the transition state of the gas-phase silylation Pt(CH3)2(cod) + SiHCl3 → Pt(SiCl3)(CH3)(cod) + CH4, singlet path, step 1 of 2; cod: 1,5-cyclooctadiene by ωB97X-D3(BJ) -> Pt-C internuclear distance for the bond broken in going from reactants to products 2.07 Å, platinum-carbon bond order from Mayer analysis for the bond that the reaction breaks 0.96, H-Si internuclear distance for the bond broken in going from reactants to products 1.54 Å, hydrogen-silicon bond order from Mayer analysis for the bond that the reaction breaks 0.76, r(Pt–Si) for the bond made in the reaction 2.75 Å, MBO of the Pt–Si bond that forms in the reaction 0.27